DFT results

Cu(111) (clean surface), ordered monolayer of the thiol C11H24OS (R-SH → RS* + ½ H2, R = 11-hydroxyundecyl); r2SCAN+rVV10 on rev-vdW-DF2 geometries (remark: not checked against measurements; without the metal adatoms that real thiolates bind; a small difference, which magnifies errors); differential reaction energy per molecule from 3.64 to 4.55 molecules/nm² (negative = favorable) -1.8 eV; differential reaction energy per molecule from 4.55 to 5.21 molecules/nm² (negative = favorable) -2.9 eV
OH-terminated amorphous HfO₂ (6.7 OH nm⁻²), inhibitor layer of 1-hexyne (bound by BuCCH + OH* → C6H9* + H2O), 1.19 nm² of surface per supercell; optB88-vdW//r2SCAN+rVV10 (remark: r2SCAN+rVV10 missed its lab check on layers' densities and losses; one patch of a glass that a learned potential made); coverage-dependent reaction energy per added molecule (0 to 0.8 molecules per nm²) 0.31 eV; coverage-dependent reaction energy per added molecule (0.8 to 1.7 molecules per nm²) 0.58 eV; coverage-dependent reaction energy per added molecule (1.7 to 2.5 molecules per nm²) 0.56 eV; coverage-dependent reaction energy per added molecule (2.5 to 3.3 molecules per nm²) 0.60 eV; coverage-dependent reaction energy per added molecule (3.3 to 4.2 molecules per nm²) 0.95 eV